{"compound": "Co3Cu2Al2", "space_group": "R3m", "system": "(11-20) surface plane, thickness t = 6.5 Å", "method": "N12", "calculated Eg [eV]": 0.0}
{"compound": "Sc2ZrAl6", "space_group": "P6/mmm", "system": "Ta substituting for Zr, 1 in 6", "method": "PBEsol", "DOS near EF (about ±0.4 eV) [states/eV per atom]": 0.396}
{"compound": "Ti4CSb2P", "space_group": "P-3m1", "system": "Pb substituting for Sb, 1 in 8", "method": "r2SCAN", "DOS near EF (about ±0.4 eV) [states/eV per atom]": 0.600}
{"compound": "La4Si2Sb", "space_group": "I-42d", "system": "substitutional Ga impurity at the Si site, sublattice concentration 1/8", "method": "HSE06", "DOS near EF (about ±0.4 eV) [states/eV per atom]": 0.575}